Computed values

When L12 AuCu3 is calculated with DFT-PBEsol (remark: not checked against measurements), the total Fermi surface area, summed over both spins is 32.2 Å⁻², the ⟨vF⟩ is 10.2 ×10⁵ m/s and the density of states at the Fermi level is 0.279 states/(eV atom). When the gas-phase reaction Al(C2H5)2(dmap) → Al(CH3N(CH3)CHCH(CH3)O)(C2H5) + C2H6 (dmap: 1-dimethylamino-2-propoxide) is calculated with PBE0-D3(BJ) (remark: the same calculation in ωB97M-V missed its lab check on main-group barriers), the transition-state enthalpy relative to reactants at 298 K, one step is 239.5 kJ/mol and the activation entropy ΔS‡ at 298 K, 1 bar, one step is 1 J/(mol K). We ran rev-vdW-DF2 on the reaction Al(CH3CH(CH2)CH3)2(CH2CHCH2)* → Al(CH3CH(CH2)CH3)2* + CH2CHCH2* on Al/Co-terminated CoAl(110) (remark: this method missed its lab check; no saddle, as the path falls straight to the products) and found that its barrier along the proposed path, relative to the gas-phase reactant is -3.08 eV. When the second transition state in the aqueous cleavage of the Si-C bond of Si(OH)3-CH2Cl (a cluster model of a low-k film, as made or after a plasma) by F⁻ (3 further explicit waters, etchant at 1 mol/L, associative path; at this point: Si-C breaks and H transfer) is calculated with ωB97M-V/SMD//B3LYP-D4, the WBI(Si–C_leaving) is 0.14, the central Si atomic charge (IAO) is 1.96 e and the leaving-carbon IAO charge is -0.79 e. We ran LDA on r2SCAN+rVV10 geometries on a shorted capacitor of wurtzite Al0.67Sc0.33N (0001) between Ir(111) electrodes (8 cation planes thick, ordered alloy with zigzag chains of the rarer cation, fcc Ir strained to fit the film, abrupt single-domain model) (remark: the same calculation in r2SCAN+rVV10 missed its lab check; includes any change in the interface's bonding) and found that its change in electron barrier height on polarisation reversal (pointing away from the electrode minus towards it) is -0.40 eV. We ran ωB97M-V/C-PCM//B3LYP-D4 on Si–N bond cleavage in Si(NH2)2F-NH2 (silicon nitride cluster model) via acid hydrolysis with aqueous H3O⁺ (3 further explicit waters, etchant at 1 mol/L, associative path) (remark: this method missed its lab check) and found that its ΔG of the fifth intermediate (adduct) vs. separated reactants at 25 °C is -49.5 kJ/mol, its free energy ΔG of the fifth activated complex (3 hydrogen transfers) relative to the separate reactants at 25 °C is -35.0 kJ/mol, its Gibbs energy at 25 °C of the sixth reaction intermediate (adduct) minus that of the separated reactants is -129.7 kJ/mol, its ΔG(isolated reactants → TS6) at 25 °C with the Si-N bond breaking in TS6 is -91.1 kJ/mol and its relative free energy of the product complex (PC) at 25 °C, with the sum of the isolated reactants set to zero is -129.2 kJ/mol. When the nonpolar Pbcn phase of Hf0.5Zr0.5O2 with 6.25% cation-site Gd and 3.12% anion-site F substitution (stress-free, one quasi-random Hf15Zr15Gd2O62F2 cell) is calculated with DFT-PBEsol (remark: not checked against measurements), the shortest cell edge in the pseudocubic setting is 4.995 Å, the intermediate pseudocubic lattice parameter is 5.207 Å and the largest of the three pseudocubic cell lengths is 5.689 Å. When the reaction SiH2Cl2* → SiH2Cl* + Cl* on Co/Si-terminated CoSi(100) precovered with 8.5 Cl per nm² (1.17 nm² cell) is calculated with r2SCAN+rVV10//rev-vdW-DF2 (remark: the same calculation in rev-vdW-DF2 missed its lab check on clean surfaces' barriers; the surface itself rearranges; the layer rearranges into a higher form than its reference, and a lower one may exist; the slab's lower magnetic state isn't used), the transition-state energy relative to the separately adsorbed products is 0.93 eV.